Simulation summary

Sc-Rh-Pt compound Sc3Rh2Pt in P4/mmm / PBEsol+DMFT / theoretical energy band gap: 0.00 eV
hcp Mg in P63/mmc, +2% biaxial strain in the (0001) plane / EAM (force field) (remark: without LO-TO splitting) / ω_max(Γ): 323 cm-1; vs observed: unstrained Mg (hcp, P63/mmc): highest zone-centre phonon = 7.23 THz (290 K, Γ3+ mode, from force-constant fit to measured phonon data)
Ru-Co-Rh compound Ru2Co3Rh in Pmm2 / PBEsol (remark: doubtful: two programs disagree under PBEsol) / net magnetic moment μ: 0.62 μB/atom
MoP in P-6m2, +2% biaxial strain in the (11-20) plane, other dimensions held / PBEsol+SOC / N(E) within ~0.2 eV of EF: 0.410 states/eV per atom / Fermi-surface average of vF: 5.979 10⁵ m/s / strain energy per atom: 20.54 meV per atom / mean biaxial stress (tension positive): 11.04 GPa
TiNbN in P4/nmm / HSE06 / C33: 399.1 GPa / C44: 89.23 GPa / Poisson's ratio (Voigt–Reuss–Hill average): 0.314 / vL (polycrystal): 7.441 km/s / transverse wave speed cT in a polycrystalline solid: 3.873 km/s / θD^el: 554.8 K
PbCd4S3Te2 in I4/mmm / MS-PBEl / N(E) within ~0.2 eV of EF: 0.165 states/eV per atom
Nb-Co-Ti compound NbCo6Ti5 in Cmmm / r2SCAN / maximum distance from Co to its first-shell neighbors: 3.096 Å
CaPdPO6 in P312 / HSE06 / mean atomic volume: 11.4 A^3/atom
Cu4BeZnGe2Se6Te2 in Pm, -0.8% biaxial strain in the (001) plane / r2SCAN / mean atomic volume: 22.1 A^3/atom
lutetium scandium telluride LuScTe2 in P-3m1 / r2SCAN / N(E) within ~0.4 eV of EF: 0.549 states/eV per atom
Hf-Fe-Al compound HfFe4Al8 in I4/mmm, at 2.5 GPa / LDA / mean atomic volume: 13.0 A^3/atom
Rb2MoOCl5 in I4mm / PBEsol / mean atomic volume: 26.6 A^3/atom
copper molybdenum oxide CuMoO4 in P4/nbm / HSE06 / net magnetic moment μ: 0.17 μB/atom
LuScTa2O8 in P2, +0.75% biaxial strain in the (100) plane / r2SCAN / electron band mass: 1.81 m₀
CuAl2AsSe2 in I-4m2 / M06-2X / theoretical lowest direct bandgap: 4.393 eV
cesium rhodium chloride Cs2RhCl5 in P4/mmm / HSE06 / largest local spin magnetic moment μ_spin: 0.001 μ_B
ordered LaCd0.5Zn0.5SbO in P-4m2 / PBEsol / theoretical lowest direct bandgap: 0.297 eV
molybdenum cobalt germanide MoCoGe in Pnma / PET-OMat-S (machine-learned potential) / bulk elastic modulus: 212 GPa
Ni-Cu compound Ni4Cu5 in I4/mmm / HSE06 / net magnetic moment μ: 0.34 μB/atom
GaAl2As3 in P3m1 / PBEsol / lowest zone-centre optic mode frequency (negative when imaginary): 59.63 cm-1
manganese vanadium boride MnV5B8 in C2, -1.5% biaxial strain in the (100) plane, other dimensions held / PBEsol / N(E) within ~0.4 eV of EF: 0.484 states/eV per atom / strain energy per atom: 8.509 meV per atom / mean biaxial stress (tension positive): -11.91 GPa / degree of spin polarisation around EF: 1.61 %
Sc2Hf2Pd9Pt3 in Cm / PET-OMat-S (machine-learned potential) / formation energy from the elements: -0.95 eV/atom
BiN2F5 in Immm, -1.5% biaxial strain in the (100) plane / HSE06+D3 / theoretical energy band gap: 4.46 eV
RbVP2O8 in C2/m / r2SCAN / formation energy from the elements: -2.47 eV/atom